formula; symmetry; case; theory; remark; result
gas-phase reaction Bi(OtBu)3 + NH3 → Bi(NH2)(OtBu)2 + tBuOH; -; -; ωB97M(2)//PBE0-D3(BJ); not checked against measurements; reaction enthalpy at 298 K 39.3 kJ/mol
amorphous In-Zn-O with In:Zn = 1:3; -; "O atom (bonded to 4 Zn; 2.72 Å from the defect) at an O vacancy (charge 0; the missing O was bonded to 1 In and 3 Zn; nearest metals Zn at 1.6 Å, Zn at 1.8 Å, In at 1.9 Å, Zn at 3.1 Å and Zn at 3.2 Å)"; LAK on r²SCAN geometries; "such values missed their lab check; a learned potential made the glass; it may ionize in a larger cell"; quadrupole coupling C_Q of ¹⁷O -1.40 MHz
wurtzite BeO; P63mc; Si on Be's site, neutral, averaged over directions; HSE06 (partly with r²SCAN force constants) + T-matrix and Boltzmann transport; the same calculation in r2SCAN missed its lab check; "lattice thermal conductivity at 300 K (1e17 defects/cm³) 381 W/(m K); lattice thermal conductivity at 300 K (1e18 defects/cm³) 373 W/(m K); lattice thermal conductivity at 300 K (1e19 defects/cm³) 310 W/(m K); lattice thermal conductivity at 300 K (1e20 defects/cm³) 134 W/(m K); lattice thermal conductivity at 300 K (1e21 defects/cm³) 32.7 W/(m K)"
otherwise clean Si(001)-2×1, with one Sb atom just under the site; -; reaction H* + H* → H2(g) (recombinative desorption) at the two atoms of one dimer (Si-H and Si-H), 2.36 nm² cell; r²SCAN+rVV10; -; "H-H distance at the transition state (a bond that the reaction forms) 0.98 Å; Si-H distance at the transition state (a bond that the reaction breaks, shorter of two) 1.67 Å; Si-H distance at the transition state (a bond that the reaction breaks, longer of two) 2.06 Å; lower bound on the transition state's imaginary frequency 882 cm-1"
gas-phase dissociation Ru(dmbd)(CO)3 → Ru(CO)3 + dmbd; -; dmbd: 2,3-dimethylbutadiene; r²SCAN-D4//ωB97X-D3(BJ); not checked against measurements; bond dissociation energy at 0 K 2.84 eV
gas-phase dissociative ionization e⁻ + Hdmpd → CH3CCHC(CH2)CH3⁺ (rearranged) + CH3 + 2 e⁻; -; parent molecule: 2,4-dimethyl-1,3-pentadiene; PBE0-D3(BJ)//ωB97X-D3(BJ); -; thermochemical threshold energy at 0 K 9.80 eV
an O vacancy with added F near the interface of amorphous Al2O3 on amorphous In3GaZn2O8; -; 5.2 Å into the amorphous Al2O3 from interface 1; HISS; "one site in one model; a nearby site is lower; a lower state of another sort isn't counted; a lower structure may be missing; not checked against measurements"; "binding energy (positive if bound) relative to a free F atom (Fermi level at the VBM of amorphous In3GaZn2O8) 2.84 eV; binding energy (positive if bound) relative to a free F atom (Fermi level at mid-gap of amorphous In3GaZn2O8) 4.43 eV; binding energy (positive if bound) relative to a free F atom (Fermi level at the CBM of amorphous In3GaZn2O8) 6.03 eV"
splitting of adsorbed Ta(NH)F2 into adsorbed Ta(NH)F and one fluorine adatom on the nitrogen-terminated (10-11) plane of epsilon-phase TaN; -; -; r²SCAN+rVV10//rev-vdW-DF2; "the same calculation in rev-vdW-DF2 missed its lab check; an earlier saddle may be higher"; activation barrier from the adsorbed reactant 0.78 eV
aqueous GeH(GeH3)(SiH3)-SiH3 + OH⁻ reaction (Ge–Si cleavage, SiGe cluster model); -; 3 further explicit waters, etchant at 1 mol/L, direct path with no adduct; r²SCAN-D4/SMD//B3LYP-D4; "this method missed its lab check; no saddle was found, so a constrained structure stands in for it"; Gibbs energy of the first transition state relative to the separated reactants (Ge-O forms, Ge-Si breaks and H transfer, 25 °C) 133.7 kJ/mol
gaseous W(CO)4(PH3)⁺; -; doublet, cation of: tetracarbonyl(phosphine)tungsten; ωB97X-D3(BJ); -; largest C-W-P angle 176 degrees
wurtzite GaN; -; Ti-for-Ga substitution, in its lowest form at each charge; r2SCAN meta-GGA; not checked against measurements; "lowest principal value of the elastic dipole (positive if it expands the crystal) (charge +1, Fermi level at the valence band top) -0.6 eV; middle principal value of the elastic dipole (positive if it expands the crystal) (charge +1, Fermi level at the valence band top) 4.2 eV; highest principal value of the elastic dipole (positive if it expands the crystal) (charge +1, Fermi level at the valence band top) 4.2 eV"
a-InGaZnO (In:Ga:Zn = 1:4:1); -; "Ga atom (bonded to 5 O; 3.53 Å from the defect) at interstitial H (charge +1; as a hydroxyl; nearest metals In at 2.4 Å, Ga at 2.5 Å, Ga at 2.6 Å, Ga at 2.8 Å and Ga at 3.0 Å)"; HSE06 on r²SCAN geometries; "such values missed their lab check; a learned potential made the glass"; quadrupole coupling C_Q of ⁷¹Ga -16.0 MHz
gas-phase dissociative ionization e⁻ + Rh(allyl)3 → Rh(allyl)2⁺ + allyl + 2 e⁻; -; -; r²SCAN-D4//ωB97X-D3(BJ); not checked against measurements; thermochemical threshold energy at 0 K 8.24 eV
Hf_ad on free-standing ML h-BN; -; -; dielectric-dependent range-separated hybrid r²SCAN; "a charge is only barely stable; such values missed their lab check"; "transition level above valence band (+2/+1) 0.05 eV; transition level relative to the vacuum level (+2/+1) -7.79 eV"
gas-phase reaction Zr(NMe2)3(acac) → Zr(NMe2)3 + acac; -; acac: acetylacetonato; a collision-limit estimate on CCSD(T)//PBE0-D3(BJ); not checked against measurements; "log10 of an upper bound on the high-pressure rate constant in s⁻¹ (200 °C) -34.9; log10 of an upper bound on the high-pressure rate constant in s⁻¹ (300 °C) -25.2; log10 of an upper bound on the high-pressure rate constant in s⁻¹ (400 °C) -18.3"
InGaZnO4 quenched into the amorphous state at 3 K ps⁻¹; -; "Ga atom (neighbours O at 1.83, 1.85 and 1.90 Å; nearest metal Ga at 3.12 Å; 1.83 Å from the defect) with the most spin in its sphere at an O vacancy (charge +1; the missing O was bonded to 1 Ga and 3 Zn; nearest metals Ga at 1.8 Å, Zn at 2.1 Å, Zn at 2.9 Å, Zn at 3.1 Å and Ga at 3.3 Å)"; LAK on r²SCAN geometries; "not checked against measurements; a learned potential made the glass; it may ionize in a larger cell; the isotropic part lacks core polarization; this form is never the stable one in HSE06"; "isotropic ⁶⁹Ga hyperfine coupling 2329 MHz; principal ⁶⁹Ga hyperfine value (smallest in size) 2252 MHz; principal ⁶⁹Ga hyperfine value (middle in size) 2254 MHz; principal ⁶⁹Ga hyperfine value (largest in size) 2482 MHz"
a-InGaZnO (In:Ga:Zn = 2:1:2); -; "Zn atom (bonded to 4 O; 3.58 Å from the defect) at an O vacancy holding one H (charge +1; as H on metal; the missing O was bonded to 3 In and 1 Zn; nearest metals Zn at 1.8 Å, In at 2.2 Å, In at 2.4 Å, In at 2.6 Å and In at 3.2 Å)"; r2SCAN meta-GGA; "not checked against measurements; a learned potential made the glass; without the cell's charged background, about 0.2 eV higher per unit of positive charge; with the core hole its sign may differ"; "initial-state Zn 1s binding-energy shift (relative to its element's mean in the defect-free film) 0.09 eV; initial-state Zn 1s binding-energy shift (relative to the same atom without the defect) 0.04 eV"
amorphous Ga2O3; -; "O atom (bonded to 3 Ga; 3.17 Å from the defect) at interstitial H (charge +1; as a hydroxyl; nearest metals Ga at 2.3 Å, Ga at 2.3 Å, Ga at 2.8 Å, Ga at 2.8 Å and Ga at 3.2 Å)"; r2SCAN meta-GGA; "not checked against measurements; a learned potential made the glass; without the cell's charged background, about 0.2 eV higher per unit of positive charge; with the core hole its sign may differ"; "initial-state O 1s binding-energy shift (relative to its element's mean in the defect-free film) 0.59 eV; initial-state O 1s binding-energy shift (relative to the same atom without the defect) 0.07 eV"
gas-phase ion-pair formation e⁻ + AsH2(OMe) → AsH(OMe)⁺ + H⁻ + e⁻; -; -; PBE0-D3(BJ)//ωB97X-D3(BJ); not checked against measurements; thermochemical threshold energy at 0 K 10.29 eV
NiSi2; Fm-3m; Zn-for-Ni substitution; RPBE; not checked against measurements; isotropic principal value of the elastic dipole (positive if it expands the crystal) 10.4 eV
H loss from cyclo[CH2CH2CH2CHCH]* to the surface, giving cyclo[CH2CH2CHCHCH]* + H*, on Ru(0001); -; -; optB88-vdW//rev-vdW-DF2; not checked against measurements; reaction energy (each species adsorbed separately) -0.34 eV
CH3CH2CH3/C49-TiSi2(021) (Si-terminated, a < c < b); -; -; rev-vdW-DF2; this method missed its lab check; "adsorption energy (negative if bound) -0.28 eV; formation energy (against CH4(g) and H2(g)) 1.05 eV"
gaseous Ru(CO)3(NH3); -; name: amminetricarbonylruthenium; B2GP-PLYP-D3(BJ)//ωB97X-D3(BJ); "not checked against measurements; an electronic state is unsure"; vertical electron affinity 0.35 eV
amorphous In-Ga-O with In:Ga = 1:1; -; "Ga atom (bonded to 5 O; 3.53 Å from the defect) at interstitial H (charge -1; as H on metal; nearest metals In at 1.9 Å, In at 2.0 Å, Ga at 2.6 Å, In at 2.9 Å and Ga at 3.4 Å)"; r2SCAN meta-GGA; "not checked against measurements; a learned potential made the glass; usually not the lowest form at this charge; includes a lasting rearrangement of the glass; without the cell's charged background, about 0.2 eV higher per unit of positive charge; with the core hole its sign may differ"; "initial-state Ga 1s binding-energy shift (relative to its element's mean in the defect-free film) 0.22 eV; initial-state Ga 1s binding-energy shift (relative to the same atom without the defect) 0.11 eV"